Computed values

monoclinic Ga2O3, In-for-Ga substitution complexed with a Fe-for-Ga substitution, charge 0, spin 5/2, on the Ga site with 6 O at a mean 2.00 Å and the Ga site with 6 O at a mean 2.00 Å, about C1 symmetry, nucleus: Fe with 6 O at 1.94 to 2.12 Å, part of the defect and with the most spin by hybrid DFT (HSE06) (remark: transition-metal guests' couplings missed their lab check; the orbital term is left out, and may be large) -> principal value of A(⁵⁷Fe) closest to zero -20.8 MHz, principal component of the ⁵⁷Fe hyperfine tensor (second largest in magnitude) -21.0 MHz, largest-magnitude principal value of the ⁵⁷Fe hyperfine tensor -21.1 MHz, core spin-polarisation part of the isotropic HFCC a_iso of ⁵⁷Fe -30.0 MHz